NaEuAsS4 (Ama2) by r²SCAN => quadrupole coupling size (Eu) 253 MHz, highest NQR line (Eu) 75.4 MHz, field gradient Vzz (As) 1.99 ×10²¹ V/m², field gradient's asymmetry (As) 0.02, quadrupole coupling size (As) 14.9 MHz, highest NQR line (As) 7.47 MHz